Calculated properties

formula; symmetry; method; result; lab value
Ga5OsU; P4/mmm; r²SCAN; largest spin magnetic moment in an atom-centered sphere 2.19 Bohr magnetons; -
NpAcRb2Te4; P2/m; r²SCAN+rVV10; largest spin magnetic moment in an atom-centered sphere 3.87 Bohr magnetons; -
CeNiNpS4; P21/m; r²SCAN; largest spin magnetic moment in an atom-centered sphere 3.48 Bohr magnetons; -
Zr4FeN2; Cmcm; r²SCAN; largest spin magnetic moment in an atom-centered sphere 1.82 Bohr magnetons; -
MnBeSi2O6; C2/c; r²SCAN+U; largest spin magnetic moment in an atom-centered sphere 4.20 Bohr magnetons; -
R-phase bismuth ferrite; -; r²SCAN+U; "largest spin magnetic moment in an atom-centered sphere 3.89 Bohr magnetons; average spin splitting within 1 eV below the valence band maximum 0.052 eV; splitting between spin-up and spin-down bands averaged over the bottom 1 eV of empty states 0.010 eV; ΔE (lowest non-altermagnetic order minus lowest altermagnetic order) 59 meV per magnetic atom"; ordered moment = 3.7 μB (perovskite, for Fe, neutron diffraction)
FeMnP2; Pmc21; r²SCAN; "largest spin magnetic moment in an atom-centered sphere 2.03 Bohr magnetons; ΔE (lowest non-altermagnetic order minus lowest altermagnetic order) -93 meV per magnetic atom"; -
CeKSe4; P4/nbm; r²SCAN+rVV10; largest spin magnetic moment in an atom-centered sphere 0.95 Bohr magnetons; -